Simulation summary

NaTlAs (space group #12)
functional: DFT-LDA
DOS within ~0.2 eV of E_F: 0.373 states/eV per atom

Ti4W5 (space group P-3m1)
functional: optB88-vdW
DOS within ~0.2 eV of E_F: 1.267 states/eV per atom

Ti2InTe4 (space group #10)
functional: DFT (PBEsol)
remark: doubtful
DOS within ~0.2 eV of E_F: 0.654 states/eV per atom

Mg4Sn3 (space group #71), applied [100]–[010] shear of +1.8%
functional: r2SCAN+SOC
DOS within ~0.2 eV of E_F: 0.368 states/eV per atom

Ir8Ge (space group #139), +3% isotropic strain within the (110) plane
functional: MGGAC
DOS within ~0.2 eV of E_F: 1.126 states/eV per atom

TiV2Mn (space group #225)
functional: r2SCAN meta-GGA
remark: doubtful: a missing or small moment may come from starting with too little spin, or none
DOS within ~0.2 eV of E_F: 1.395 states/eV per atom
average Fermi velocity: 3.548 10⁵ m/s
Voigt–Reuss–Hill shear modulus: 41.01 GPa
VRH-averaged elastic modulus E: 114.9 GPa
elastic stiffness constant C11: 296.1 GPa
elastic stiffness constant C12: 141.6 GPa

delta′-Ti2N, [001] axis strained uniaxially by +1.2%
functional: OFR2
DOS within ~0.2 eV of E_F: 0.419 states/eV per atom
energy relative to the unstrained structure: 1.353 meV atom⁻¹
σ_uniaxial (tensile > 0): 3.245 GPa

Tl2In2SbTe3 (space group Imm2)
functional: DFT (PBEsol)
DOS within ~0.2 eV of E_F: 0.363 states/eV per atom

RuPt2AgAu4 (space group #166)
functional: r2SCAN meta-GGA
DOS within ~0.2 eV of E_F: 0.505 states/eV per atom
electron spin polarization in an energy window around E_F: -45.27 %
maximum spin magnetic moment on a single atom: 2.180 μB

HfIr5Al4 (space group P4/mmm), +0.75% uniaxial strain along [001]
functional: mBEEF
DOS within ~0.2 eV of E_F: 0.192 states/eV per atom
energy relative to the unstrained structure: 0.633 meV atom⁻¹
σ_uniaxial (tensile > 0): 2.125 GPa

Co3CuInSn (space group #156)
functional: WC
DOS within ~0.2 eV of E_F: 0.634 states/eV per atom

fcc Ir, biaxially strained by +3% in the (110) plane, cell otherwise fixed
functional: DFT (PBEsol)
DOS within ~0.2 eV of E_F: 1.007 states/eV per atom
average Fermi velocity: 7.255 10⁵ m/s
energy relative to the unstrained structure: 67.84 meV atom⁻¹
average in-plane normal stress (+ tensile, − compressive): 23.62 GPa

Sr2Pt3LiBi4 (space group #115)
functional: HSEsol
DOS within ~0.2 eV of E_F: 0.300 states/eV per atom

CdGa3 (space group Cmmm), -2% uniaxial strain along [010]
functional: DFT (PBEsol)
remark: doubtful: it relaxed to a cell whose proportions differ from the given one's by over 8%
DOS within ~0.2 eV of E_F: 0.352 states/eV per atom
average Fermi velocity: 11.92 10⁵ m/s
energy relative to the unstrained structure: 0.390 meV atom⁻¹
σ_uniaxial (tensile > 0): -0.295 GPa

CuZn5 (space group #65), fixed AgZn5 cell
functional: WC
DOS within ~0.2 eV of E_F: 0.313 states/eV per atom

TaNbWMo (space group #216), [001] axis strained uniaxially by +1.5%
functional: DFT (PBEsol)
DOS within ~0.2 eV of E_F: 0.615 states/eV per atom
average Fermi velocity: 7.649 10⁵ m/s
energy relative to the unstrained structure: 2.719 meV atom⁻¹
σ_uniaxial (tensile > 0): 3.861 GPa

TiNb2Ru4Al (space group #166), +2% isotropic strain within the (0001) plane
functional: HSE06 hybrid DFT
DOS within ~0.2 eV of E_F: 0.231 states/eV per atom
energy relative to the unstrained structure: 15.95 meV atom⁻¹
average in-plane normal stress (+ tensile, − compressive): 8.568 GPa

CsPtF6 (space group #166), ε = -3% along [1-100], all other strain components zero
functional: r2SCAN meta-GGA
remark: doubtful: a control may not isolate what it is meant to, or may not be quite as described
DOS within ~0.2 eV of E_F: 1.613 states/eV per atom

Y8Ni (space group #189)
functional: r2SCAN meta-GGA
DOS within ~0.2 eV of E_F: 1.216 states/eV per atom

Mg2TiHg (space group #123)
functional: r2SCAN meta-GGA
DOS within ~0.2 eV of E_F: 0.781 states/eV per atom
average Fermi velocity: 3.639 10⁵ m/s
Voigt–Reuss–Hill shear modulus: 36.26 GPa
VRH-averaged elastic modulus E: 93.64 GPa
elastic stiffness constant C11: 99.38 GPa
elastic stiffness constant C12: 78.11 GPa

Ca4AgAu2Bi (space group #166)
functional: HSE06 hybrid DFT
DOS within ~0.2 eV of E_F: 0.338 states/eV per atom

Hf2Mn (space group I4/mmm)
functional: AM05
DOS within ~0.2 eV of E_F: 1.454 states/eV per atom
average Fermi velocity: 2.484 10⁵ m/s

W2VSe6 (space group C2/m)
functional: r2SCAN+rVV10
DOS within ~0.2 eV of E_F: 0.439 states/eV per atom
electron spin polarization in an energy window around E_F: 52.46 %
maximum spin magnetic moment on a single atom: 1.174 μB

trigonal BaSi2 (space group P-3m1), -1.5% biaxial strain in the (11-20) plane
functional: WC
DOS within ~0.2 eV of E_F: 0.289 states/eV per atom
average Fermi velocity: 6.179 10⁵ m/s